Calculated properties

Calculations on a surface Al atom (bonded to 5 O, and to N of the adsorbate; 1.8 Å below the adsorbate-free surface's top heavy atom) beside intact adsorbed SiH(NMe2)3 on amorphous Al2O3 with 7.2 OH per nm² (coverage 0.90 per nm²) with r2SCAN on r2SCAN+rVV10 geometries (remark: one small patch, and a learned potential made the glass; the surface is metastable, as it has a lower form) yield an atoms-in-molecules (AIM) charge on Al in the ground state of 2.51 e and a final-state partial charge on Al from Bader analysis, including the charge of the core hole of 2.89 e.